First-principles data

formula  symmetry  system  method  d_min(Zr–C), q = 0 [Å]  displacement of Zr from the lattice site in charge state 0 [Å]
3C-SiC  F-43m  Zr on Si's site  HSE06  2.10  0.01